DFT results

Task: estimate the ωB97M-V/C-PCM//B3LYP-D4 result for the aqueous cleavage of the Si-N bond of SiCl(OH)2-NHSiH3 (a cluster model of nitride with leftover Cl) by water (3 further explicit waters, in pure water, associative path) (remark: this method missed its lab check; ωB97M-V's Si-N barriers are far below those from measured etch rates).
Answer: free energy of activation ΔG_act (25 °C, max. rise from reactants or any prior minimum) 60.5 kJ mol⁻¹ and log10 of the reaction rate per bond in 1/s from the Eyring equation for pure water at 25 °C 2.2

Task: estimate the ωB97M-V/SMD//B3LYP-D4 result for the aqueous cleavage of the Si-N bond of Si(NH2)3-NHSiH3 (a cluster model of silicon nitride) by NH2OH (by its O) (3 further explicit waters, etchant at 1 mol/L, associative path) (remark: this method missed its lab check; ωB97M-V's Si-N barriers are far below those from measured etch rates).
Answer: free energy of activation ΔG_act (25 °C, max. rise from reactants or any prior minimum) 71.0 kJ mol⁻¹, lg(k/s⁻¹) per bond from Eyring theory at 25 °C and c(etchant) = 1 mol/L 0.4 and log k2 (Eyring, per bond, k2 in M⁻¹ s⁻¹, 25 °C, infinite dilution) 0.4

Q: What does DLPNO-CCSD(T)/CBS//B3LYP-D4 plus ωB97M-V/SMD solvation give for Si–Si bond cleavage by water in the Si cluster model SiH(SiH3)F-SiH3 in the aqueous phase (3 further explicit waters, in pure water, associative path) (remark: this method missed its lab check)?
A: The free energy of activation ΔG_act (25 °C, max. rise from reactants or any prior minimum) is 108.4 kJ mol⁻¹ and the log10 of the reaction rate per bond in 1/s from the Eyring equation for pure water at 25 °C is -6.2.

Q: What does ωB97M-V/C-PCM//B3LYP-D4 give for the aqueous cleavage of the Si-H bond of Si(SiH3)F2-H (a cluster model of silicon) by water (3 further explicit waters, in pure water, an alternative to the lowest path found, associative path) (remark: this method missed its lab check)?
A: The free energy of activation ΔG_act (25 °C, max. rise from reactants or any prior minimum) is 76.2 kJ mol⁻¹.

Q: What does LC-ωPBE-D3(BJ)/SMD//B3LYP-D4 give for the aqueous cleavage of the Si-O bond of Si(OH)3-OH by OH⁻ (3 further explicit waters, etchant at 1 mol/L, associative path) (remark: this method missed its lab check)?
A: The free energy of activation ΔG_act (25 °C, max. rise from reactants or any prior minimum) is 49.8 kJ mol⁻¹ and the lg(k/s⁻¹) per bond from Eyring theory at 25 °C and c(etchant) = 1 mol/L is 4.1.

Q: What does ωB97M-V/SMD//B3LYP-D4 give for the aqueous oxidation of the Si-Sn bond of SiH3-SnH3 (a cluster model of SiGeSn) by peracetic acid (3 further explicit waters, etchant at 1 mol/L, one-step oxidation) (remark: this method missed its lab check)?
A: The free energy of activation ΔG_act (25 °C, max. rise from reactants or any prior minimum) is 107.1 kJ mol⁻¹, the lg(k/s⁻¹) per bond from Eyring theory at 25 °C and c(etchant) = 1 mol/L is -6.0 and the log k2 (Eyring, per bond, k2 in M⁻¹ s⁻¹, 25 °C, infinite dilution) is -6.0.

Task: estimate the LC-ωPBE-D3(BJ)/SMD//B3LYP-D4 result for the wet-etch step in which aqueous OH⁻ breaks the Si-O bond of Si(OH)2-O in a Si(OH)2O(SiH2O) ring model of strained SiO2 (3 further explicit waters, etchant at 1 mol/L, an alternative to the lowest path found, associative path) (remark: this method missed its lab check).
Answer: free energy of activation ΔG_act (25 °C, max. rise from reactants or any prior minimum) 40.3 kJ mol⁻¹

Q: What does PBE0-D3(BJ)/SMD//B3LYP-D4 give for Si-O bond breaking by H2O in the water-solvated Si(OH)3-OSiF3 cluster model of SiO2 (3 further explicit waters, in pure water, an alternative to the lowest path found, associative path) (remark: this method missed its lab check)?
A: The free energy of activation ΔG_act (25 °C, max. rise from reactants or any prior minimum) is 81.9 kJ mol⁻¹.